DFT results

- Co3Ag2Cu2 (C2/m, no. 12): EAM (force field) (remark: without LO-TO splitting) ω_max(Γ) 266 cm-1
- LiNbIrIn (F-43m, no. 216): vdW-DF-C09 (remark: without LO-TO splitting) ω_max(Γ) 402 cm-1
- CaInI3 (R3m): PET-OMAD-S (machine-learned potential) (remark: without LO-TO splitting) ω_max(Γ) 173 cm-1
- Gd2PdAl4Si2 (I4/mmm, no. 139): PET-OMat-S (machine-learned potential) (remark: without LO-TO splitting) ω_max(Γ) 346 cm-1
- CaGa2Bi2 (P63/mmc, no. 194): MACE-MPA-0 (machine-learned potential) (remark: without LO-TO splitting) ω_max(Γ) 200 cm-1
- Sn3Cd2SeTe4 (R3m, no. 160): PET-MAD-S 1.6 (machine-learned potential) (remark: without LO-TO splitting) ω_max(Γ) 134 cm-1
- RhCo6Pt (P-6m2, no. 187): DFT-PBEsol (remark: without LO-TO splitting) ω_max(Γ) 276 cm-1
- CrCu2 (I4/mmm, no. 139): DFT-PBEsol (remark: not the ground state; doubtful; without LO-TO splitting) ω_max(Γ) 274 cm-1